Simulation summary

Within rev-vdW-DF2, the band of the O-H stretch of weakly hydrogen-bonded OH bonded to Si (one mode per cell) at the reacting site before the step O-HfCl3* + tBuOH → O-HfCl2(OtBu)* + HCl (earlier: HfCl4 binds at O-H and loses Cl as HCl) on OH-terminated α-cristobalite SiO2(101) with 4.9 single Si-OH groups per nm² (cell area 1.6 nm²) is found to have a mean length of the stretching bonds of 0.974 Å.
Within rev-vdW-DF2, atomic H adsorbed on Ni/Si-terminated NiSi(111) precovered with 1.3 iPr-amd per nm² (1.54 nm² cell, iPr-amd: N,N'-diisopropylacetamidinate) (remark: this method missed its lab check on clean surfaces) is found to have a formation energy (against H2(g)) of -0.57 eV.
Within ωB97X-D3(BJ), gaseous CH3SiCl(CH3)PH2 is found to have a dipole moment of 1.54 D.
an isolated La⁰–Re⁰ atom pair (CM-frame energies, classical scattering off the repulsive wall of the lowest electronic state found) was studied in scalar-relativistic MP2 (remark: not checked against measurements; far from CCSD(T), as second order isn't enough), where its momentum-transfer cross section (at 100 eV) equals 5.39 Å².
An In atom (bonded to 6 O; 3.72 Å from the defect) at an O vacancy (charge +2; the missing O was bonded to 4 In; nearest metals In at 2.3 Å, In at 2.5 Å, In at 2.5 Å, In at 3.1 Å and In at 3.6 Å) in amorphous oxide with a metal composition of In:Ga:Zn = 10:1:1 was studied in DFT-r2SCAN (remark: not checked against measurements; a learned potential made the glass; without the cell's charged background, about 0.2 eV higher per unit of positive charge; with the core hole its sign may differ), where its initial-state In 1s binding-energy shift (relative to its element's mean in the defect-free film) equals 0.01 eV and its initial-state In 1s binding-energy shift (relative to the same atom without the defect) equals 0.35 eV.
An O atom (bonded to 1 Zn at 2.04 Å and 2 In at 2.11 to 2.16 Å; 2.8 Å from the defect's centre; 2.6 Å into the amorphous InGaZn4O7 from the interface) at interstitial O (charge -2; 2.2 Å into the amorphous InGaZn4O7 from the interface) in a stack of a-Al2O3/a-InGaZn4O7 stack was studied in PBEsol ΔSCF on HSE06 geometries (remark: atoms' shifts narrowly missed their lab check; one small model of the interface; includes a wider rearrangement of the stack), where its core-level O 1s binding-energy shift (relative to the same atom without the defect) equals -0.46 eV, its initial-state part of the O 1s shift (relative to the same atom without the defect) equals -0.53 eV and its final-state (screening) part of the O 1s shift (relative to the same atom without the defect) equals 0.07 eV.
Within r²SCAN+rVV10, the band of the Si-N stretch of NH bonded to Hf and Si (mixed with the bend of NH bonded to Hf and Si; one mode per cell) at the reacting site after the step N-H* + HfCl4 → N-HfCl3* + HCl on amorphous Si3N4 surface terminated with 4.3 NH2 and 4.3 NH groups per nm² (cell area 1.2 nm²) (remark: not checked against measurements; one small patch, and a learned potential made the glass; the product may have lower forms) is found to have an infrared intensity (per cell, field normal to the surface) of 28 km/mol.
Within DD-PBE0 on HSE06 geometries, a hafnium-on-aluminum substitution paired with a zinc-on-aluminum substitution (Hf_Al–Zn_Al) in alpha-Al2O3 (charge +1, spin 1/2, about C1 symmetry, nucleus: O with 3 Al at 1.88 to 1.99 Å and 1 Zn at 1.95 Å, with the most spin) (remark: HSE06, which gave the structure, may spread the hole too far) is found to have an isotropic ¹⁷O hyperfine coupling a of -35.5 MHz, an axial ¹⁷O hyperfine coupling b (A∥ = a + 2b) of -76.5 MHz, a quadrupole coupling eQVzz/h of ¹⁷O of -9.84 MHz and a net spin on the atom (in its Voronoi cell) of 0.462 electrons.
An aluminum-on-titanium substitution paired with the oxygen vacancy (Al_Ti–V_O) in antiferrodistortive TiSrO3 (charge +2, spin 1/2, on the O site with 4 Sr and 2 Ti at a mean 2.49 Å, about C1 symmetry, nucleus: O with 2 Ti at 1.93 to 2.00 Å and 3 Sr at 2.60 to 2.81 Å, 2.89 Å from the atom with the most spin, mean of 2 alike) was studied in DFT-HSE06 (remark: some of the distortion may be the host's own), where its net p spin on the atom (in its PAW sphere) equals 0.021 electrons.
the reaction Ru(acac)2(CO)2(g) + 11 CH3CH2OH(g) → Ru(s) + 11 CH3CHO(g) + 6 C2H4(g) + 6 H2O(g) (acac: acetylacetonate) was studied in rev-vdW-DF2 (remark: this method missed its lab check, putting depositions too far uphill), where its electronic reaction energy equals 9.41 eV, its reaction free energy with each gas at 1 bar (200 °C) equals -0.54 eV, its reaction free energy with each gas at 1 bar (300 °C) equals -2.30 eV and its reaction free energy with each gas at 1 bar (400 °C) equals -4.06 eV.
Within HSE06 on r²SCAN geometries, an O atom (bonded to 4 Zn; 3.57 Å from the defect) at an O vacancy holding one H (charge -1; as H on metal; the missing O was bonded to 4 Zn; nearest metals Zn at 1.7 Å, Zn at 1.8 Å, Zn at 1.9 Å, Zn at 2.1 Å and Zn at 3.2 Å) in amorphous In-Zn oxide (In:Zn = 1:5) (remark: such values missed their lab check; a learned potential made the glass; it may ionize in a larger cell; metals trap two of the electrons, and in HSE06 such forms are almost never as stable as charge +1) is found to have a quadrupole coupling C_Q of ¹⁷O of -1.68 MHz.
An In atom (bonded to 5 O; to 6 O without the defect; 2.72 Å from the defect) at an O vacancy (charge 0; the missing O was bonded to 2 In, 1 Ga and 1 Zn; nearest metals Zn at 1.5 Å, Ga at 1.6 Å, In at 2.7 Å, In at 2.7 Å and Zn at 3.2 Å) in amorphous oxide with a metal composition of In:Ga:Zn = 2:1:2 was studied in DFT-r2SCAN (remark: such values missed their lab check, which had only other elements; a learned potential made the glass), where its quadrupole coupling C_Q of ¹¹⁵In equals -238 MHz and its field-gradient asymmetry η equals 0.83.
Within LAK on r²SCAN geometries, an In atom (neighbours O at 2.03, 2.09, 2.13 and 2.24 Å; nearest metal In at 2.90 Å; 2.02 Å from the defect) at an O vacancy with one H 3.4 Å away (charge 0; as H on metal; the missing O was bonded to 2 In and 1 Ga; the metals nearest to the vacant site are In at 2.0 Å, In at 2.1 Å, In at 3.4 Å, In at 3.5 Å and In at 3.7 Å) in amorphous In-Ga-O with In:Ga = 3:1 (remark: not checked against measurements; a learned potential made the glass; the isotropic part lacks core polarization; this form is never the stable one in HSE06) is found to have an isotropic ¹¹⁵In hyperfine coupling of 1433 MHz, a principal ¹¹⁵In hyperfine value (smallest in size) of 1362 MHz, a principal ¹¹⁵In hyperfine value (middle in size) of 1367 MHz and a principal ¹¹⁵In hyperfine value (largest in size) of 1570 MHz.
Within RPBE, a single Sb adatom at an A step (with a square microfacet) of Ag(111) (remark: not checked against measurements) is found to have an adsorption energy at the step's foot, from the free atom (negative if bound) of -2.772 eV.
Within DD-PBE0 on HSE06 geometries, a boron-on-gallium substitution paired with a lithium-on-gallium substitution (B_Ga–Li_Ga) in GaN (charge -1, spin 1/2, about C1 symmetry, nucleus: Ga with 4 N at 1.92 to 2.02 Å, 2.02 Å from the atom with the most spin) is found to have a quadrupole coupling eQVzz/h of ⁶⁹Ga of 19.7 MHz and a net spin on the atom (in its Voronoi cell) of -0.005 electrons.
Within HSE06 on r²SCAN+rVV10 geometries, ZrO2:V,N (P21/c monoclinic) with 6.25% cation-site V and 3.12% anion-site N (0 GPa, Zr30V2O62N2 quasirandom supercell, single configuration) (remark: not checked against measurements) is found to have a highest filled level relative to the polar Pca21 phase's (aligned at the anions) of -0.07 eV and a lowest empty level relative to the polar Pca21 phase's (aligned at the anions) of 0.12 eV.
A C atom (in C4H10N; bonded to 2 H, N and C; one of 2 alike) of the adsorbed product of the step SiH2(NEt2)2 → SiH2(NEt2)* + NEt2* on bare, unpassivated (100) TiN (adsorbate coverage of 0.86 per nm²) was studied in r²SCAN+rVV10 (remark: the program warned about the relaxation's electronic state; the product may have lower forms), where its bond length C-H equals 1.10 Å, its bond length C-N equals 1.45 Å, its bond length C-C equals 1.53 Å and its height above the adsorbate-free surface's top heavy atom equals 2.9 Å.
the reaction HCN* → CN* + H* on Ir(111) precovered with 6.8 CN per nm² (1.03 nm² cell) was studied in rev-vdW-DF2 (remark: the barrier may be too high, as the path starts above the reactants' lowest state; the layer rearranges into a higher form than its reference, and a lower one may exist; the search may have missed a lower arrangement of the layer), where its C-H distance in the transition state (breaking bond) equals 1.18 Å, its magnitude of the transition state's imaginary frequency (rigid slab) equals 192 cm-1, its net Bader charge on the adsorbate in the transition state equals -0.01 e and its zero-point correction to the forward barrier equals -0.12 eV.
Within r²SCAN+rVV10 on rescaled rev-vdW-DF2 geometries, P out-diffusion at the Cu(100) surface (P coverage 1.7 nm⁻², outward, lowest-energy site at 2.15–4.3 Å depth → lowest-energy surface site) (remark: not checked against measurements; the saddle leads to a state with a displaced host atom) is found to have an overall barrier (without zero-point energy) of 0.24 eV.
A cobalt-on-zirconium substitution (Co_Zr) in monoclinic ZrO2 (charge -2, spin 3/2, about C1 symmetry, nucleus: O with 2 Zr at 1.99 to 2.01 Å and 1 Co at 2.16 Å, 2.16 Å from the atom with the most spin) was studied in DD-PBE0 on HSE06 geometries, where its isotropic ¹⁷O hyperfine coupling a equals -10.3 MHz, its axial ¹⁷O hyperfine coupling b (A∥ = a + 2b) equals -2.71 MHz, its quadrupole coupling eQVzz/h of ¹⁷O equals -0.40 MHz and its net spin on the atom (in its Voronoi cell) equals 0.041 electrons.
The band of the antisymmetric deformation of CH3 bonded to N (3 modes per cell) at the reacting site after the step SiMe3(NMe2) → SiMe3* + NMe2* on bare (110) facet of InAs (cell area 1.6 nm²) was studied in r²SCAN+rVV10 (remark: not checked against measurements; the product may have lower forms), where its infrared intensity (per cell, field normal to the surface) equals 2.9 km/mol.
restructured C54 TiSi2(001) with 15.3 O nm⁻² adsorbed on the initially bare surface (1.57 nm² surface cell) was studied in rev-vdW-DF2//r²SCAN+rVV10 (remark: a rebuilt layer, which a real surface needn't reach), where its work function equals 4.88 eV and its change in work function from the unmodified surface equals 0.30 eV.
Pca2₁ HfO2 with 6.25% Y on cation sites, compensated by vacancies on 1.56% of O sites ((001) film, -1% biaxial strain, Hf30Y2O63 SQS cell, homogeneous polarization switching via Pbcm with O crossing the cation planes) was studied in HSE06 on r²SCAN+rVV10 geometries (remark: not checked against measurements), where its switching barrier equals 187.3 meV per formula unit.
Within DFT-HSE06, an O dangling bond (backed by one Si) with added H near the interface of SiO2 on Si(001) under 1.5% biaxial tension (within non-crystalline SiO2, 5.4 Å from interface no. 1) (remark: one site in one model; a lower structure may be missing; this method missed its lab check) is found to have a binding energy (positive if bound) relative to interstitial H 5.2 Å into the amorphous SiO2 (Fermi level at the VBM of Si) of 3.50 eV, a binding energy (positive if bound) relative to interstitial H 5.2 Å into the amorphous SiO2 (Fermi level at mid-gap of Si) of 3.50 eV and a binding energy (positive if bound) relative to interstitial H 5.2 Å into the amorphous SiO2 (Fermi level at the CBM of Si) of 3.50 eV.
Within ωB97M-V/SMD//B3LYP-D4, the aqueous oxidation of the Ge-H bond of GeH3-H by peracetic acid with HF (3 further explicit waters, etchant at 1 mol/L, its parts already together, one-step oxidation) (remark: this method missed its lab check; probably too high, as this functional overestimates saddles with a long O-O bond) is found to have a Gibbs energy of the transition state relative to the separated reactants (Ge-O forms, H-O forms, Ge-H breaks, O-O breaks and H transfer, 25 °C) of 136.3 kJ/mol.
Within r²SCAN+rVV10, a shorted FeCAP made of (001)-oriented Pca21 Hf0.5Zr0.5O2 and Pd(110) electrodes (cation-ordered monodomain film of 8 cation layers, fcc Pd electrodes strained to the film lattice, sharp interfaces, P relative to cubic fluorite, layer index increasing along P) (remark: not checked against measurements; an electrode reconstructed) is found to have a mean cation Bader charge in cation plane 7 of 2.67 e and a mean cation Bader charge in cation plane 8 of 2.49 e.
One impact of a neutral 25 eV Ar atom on Si(100)-(2×1), with one Br on each dimer atom (incident along the normal, aimed at a point 0.1 Å from the middle of the widest gap between the top atoms, on a line that passes 1.90 Å from Si 1.2 Å below the top and 0.15 Å from Si 2.5 Å below the top, slab at 0 K) was studied in PBEsol on r²SCAN geometries (remark: not checked against measurements; the slab is thin for this impact; not converged with the k-mesh; one trajectory, not a mean), where its lasting energy change (of the relaxed slab holding the Ar and whatever left it, at rest, over the untouched slab and the free projectile) equals 9.89 eV.
the gas-phase reaction Ta(CH3O)2(CH3)Cl2 + CH3OH → Ta(CH3O)3Cl2 + CH4 was studied in PW6B95-D3(BJ)//ωB97X-D3(BJ) (remark: the same calculation in ωB97M-V missed its lab check on activation energies), where its activation enthalpy at 298 K (from separated reactants, singlet path) equals 6.7 kJ/mol.
The oxygen vacancy paired with the hydrogen interstitial (V_O–H_i) in cubic Y2O3 (charge -1, C1 symmetry, atom: the defect's H, with 4 Y and 6 O as neighbours) was studied in DFT-r2SCAN, where its on-site force constant (stiffest axis, with all other atoms held) equals 4.69 eV/Å², its on-site force constant (middle axis, with all other atoms held) equals 4.57 eV/Å², its on-site force constant (softest axis, with all other atoms held) equals 3.73 eV/Å² and its harmonic zero-point energy with H less that with D equals 58 meV.
An iron-on-silicon substitution (Fe_Si) in Si2CN4 (Aea2) was studied in DFT-r2SCAN, where its Bader charge of the Fe atom (defect charge 0) equals 1.64 e, its Bader charge of the Fe atom (defect charge -1) equals 1.64 e and its Bader charge of the Fe atom (defect charge -2) equals 1.30 e.
the pristine monoclinic WO3(001) slab after adding 2.8 HF per nm² as adsorbate (1.08 nm² surface cell) was studied in r²SCAN+rVV10, where its mean Bader charge before the modification (surface O bonded to 1 H of the added atoms) equals -0.80 e and its mean Bader charge after the modification (surface O bonded to 1 H of the added atoms) equals -1.09 e.
the aqueous species Ca(C6H5O7)(OH)(H2O)3²⁻ (capped trigonal prismatic, singlet, ligand bound by 1 alcohol OH and 2 carboxyl O, protonated at coordinated alcohol O; ligand, in any protonation state: citrate) was studied in ωB97M-V/SMD//B3LYP-D4 with 12 explicit outer waters, where its total intrinsic atomic orbital charge on the outer waters equals -0.53 e.